The reaction O-SnMe(NMe2)2* + NH3 → O-SnMe(NH2)(NMe2)* + HNMe2 (co-reactant's ligand exchange; following O-H* + SnMe(NMe2)3 → O-SnMe(NMe2)2* + HNMe2; the grafted Sn is bonded to one O of the surface) on hydroxylated α-cristobalite SiO2(101) (single silanols, 4.9 OH/nm²) (1.63 nm² cell) was studied in HSE06-D3(BJ)//r2SCAN+rVV10 (remark: not checked against measurements), where its adsorption energy before reaction (negative if bound) equals -0.65 eV, its reaction energy (from the separated reactants to the separated products) equals -0.01 eV, its reaction energy (from the separated reactants to the separated products, at the best site found) equals -0.08 eV, its reaction energy (from the separated reactants to the adsorbed products, before desorption) equals -0.84 eV and its desorption energy of the gaseous product equals 0.83 eV.
The reaction GeH3SiH3(g) + H* → GeH3* + SiH4(g) (exchange with a surface group; the molecule's Ge atom gives one of its own H atoms to the leaving group, and takes the surface's) at a surface Si atom on H-Si(111) surface (1.15 nm² cell) was studied in HSE06-D3(BJ)//r2SCAN+rVV10 (remark: not checked against measurements), where its adsorption energy before reaction (negative if bound) equals -0.34 eV, its reaction energy (from the separated reactants to the separated products) equals -0.42 eV, its reaction energy (from the separated reactants to the adsorbed products, before desorption) equals -0.65 eV and its desorption energy of the gaseous product equals 0.24 eV.